DFT-r2SCAN run on Zn migration along the hcp Ru (112̄4)[11̄00] symmetric tilt GB (remark: this method missed its lab check) finished: ΔE_seg (reference: most stable solute site in bulk Ru, negative = segregation favored) = -0.74 eV
DFT-r2SCAN run on Ca interstitial in a-Al₃O₃N, charge 0, mean over cells' lowest sites (remark: not checked against measurements; a learned potential made the glass) finished: solution energy with respect to elemental bulk Ca = 0.03 eV, solution energy relative to a free Ca atom = -2.08 eV